Simulation summary

crystal  space group  case  method  theoretical band gap Eg [eV]
Mg3Au2In  Pmc21  -  HSE  0.00
BaTeS3  Pnma  (001) face, film thickness 11.0 Å  HSE  2.83